Calculated properties

r²SCAN gives YZn in #62 a magnetization M of 0.19 μ_B/atom.

r2SCAN+rVV10 predicts that Na3In3USe8 in R-3m has a magnetization M of 0.00 μ_B/atom.

r2SCAN+U gives Ag2Cu3F8 in #2 a magnetization M of 0.23 μ_B/atom.

r²SCAN predicts that Ni2Rh in P21/m has a magnetization M of 0.81 μ_B/atom.

r2SCAN+U gives TlYPuCl6 in P-31c a magnetization M of 0.67 μ_B/atom.

r²SCAN gives Cs4RbF6 in #167 a magnetization M of 0.09 μ_B/atom.

r2SCAN+U predicts that AcNiOsO6 in #149 has a magnetization M of 0.00 μ_B/atom.

In the lab, CoFeCrO4 (spinel, Fd-3m) shows a saturation moment per atom of 0.143 μB (4 K). r2SCAN+U predicts that CoFeCrO4 in #91 has a magnetization M of 0.29 μ_B/atom.

r²SCAN gives VRhSi in #62 a magnetization M of 0.00 μ_B/atom.

r²SCAN gives V12GaGe3 in #47 a magnetization M of 0.21 μ_B/atom.

r²SCAN gives NiPd2 in #71 a magnetization M of 0.53 μ_B/atom.

r²SCAN predicts that TlMn2S4 in P2/m has a magnetization M of 1.00 μ_B/atom.

r2SCAN+U predicts that MgNiPtO4 in #74 has a magnetization M of 0.00 μ_B/atom.

r²SCAN gives TiZnSb in #129 a magnetization M of 0.11 μ_B/atom.

r2SCAN+U+rVV10 gives Rb4LiMn3Br12 in Im-3m a magnetization M of 0.70 μ_B/atom.

r2SCAN+U+rVV10 predicts that Cs2VCl6 in #139 has a magnetization M of 0.11 μ_B/atom.

r2SCAN+rVV10 predicts that RbLiPuS3 in #63 has a magnetization M of 0.67 μ_B/atom.

r²SCAN predicts that Zr6CoNi in #38 has a magnetization M of 0.00 μ_B/atom.

r2SCAN+rVV10 predicts that Rb2PaSnTe4 in P2/m has a magnetization M of 0.12 μ_B/atom.

r2SCAN+rVV10 gives Tl3Br7F in Cm a magnetization M of 0.08 μ_B/atom.

r2SCAN+rVV10 predicts that Rb3La2PaSe6 in C2/m has a magnetization M of 0.00 μ_B/atom.

r2SCAN+U gives Li3Cr2O5 in P-1 a magnetization M of 0.00 μ_B/atom.

r²SCAN gives Ca2MnGa3 in P63/mmc a magnetization M of 0.00 μ_B/atom.

r2SCAN+rVV10 predicts that KVS2 in #15 has a magnetization M of 0.00 μ_B/atom.